GGA-PBEsol gives alpha-tungstia [P4/nmm, tetragonal] an E_f of -2.18 eV atom⁻¹. As measured, WO3 (P21/c) has a formation enthalpy of -201.45 kcal/mol (298 K, yellow form).

SevenNet-l3i5+D3(BJ) (machine-learned potential) gives ScAlO3 [C2/m] an E_f of -3.33 eV atom⁻¹.

PET-MAD-S 1.6 (machine-learned potential) gives an ultrathin sheet of cupric selenide (CuSe) [Pmmn, orthorhombic] (layer number N = 1) (remark: doubtful: it includes the strain energy of another functional's geometry) an E_f of -0.04 eV atom⁻¹.

PET-OMat-S (machine-learned potential) predicts that MoN [P63/mmc] has an E_f of -0.48 eV atom⁻¹. Experimentally, MoN (phase not stated) has a formation enthalpy of -17 kcal/mol, or -0.369 eV/atom.

GGA-PBEsol predicts that the Sc-Mo-Ga compound ScMo2Ga4 [I4/mmm, tetragonal] has an E_f of -0.38 eV atom⁻¹.

r2SCAN meta-GGA gives Cd3Se2S [Cmc21] an E_f of -0.77 eV atom⁻¹.

PET-MAD-S 1.6 (machine-learned potential) predicts that In2GaAl2As5 (indium gallium aluminum arsenide) [R3m, rhombohedral] has an E_f of -0.46 eV atom⁻¹.

LAK gives SrPbHf2Si6O18 [P312, trigonal] (remark: doubtful: it includes the strain energy of another functional's geometry) an E_f of -3.22 eV atom⁻¹.

GGA-PBEsol gives TiW3Ge8 [Pm] an E_f of -0.13 eV atom⁻¹.

optB88-vdW gives NbMoS4 (niobium molybdenum sulfide) [Cm, monoclinic] an E_f of -1.21 eV atom⁻¹.

GGA-PBEsol gives RuCo2NiSi8 (ruthenium cobalt nickel silicide) [Cmmm, orthorhombic] an E_f of -0.50 eV atom⁻¹.

revPBE gives Ba2SrTiMoO8 [R3m, rhombohedral] (remark: doubtful: it includes the strain energy of another functional's geometry) an E_f of -2.65 eV atom⁻¹.

GGA-PBEsol gives HfZrN2 [I41/amd] (remark: doubtful: it includes the strain energy of another functional's geometry) an E_f of -1.97 eV atom⁻¹.

r2SCAN meta-GGA predicts that TiSi [Cmmm] has an E_f of -0.54 eV atom⁻¹. Measurements on TiSi (orthorhombic, Pnma) find a formation enthalpy of -39.2 kcal/mol.

GGA-PBEsol predicts that Mg2Zn3CdO6 (magnesium zinc cadmium oxide) [Cm, monoclinic] has an E_f of -1.80 eV atom⁻¹.

GGA-PBE predicts that Y3In2N5 (yttrium indium nitride) [Immm, orthorhombic] has an E_f of -0.92 eV atom⁻¹.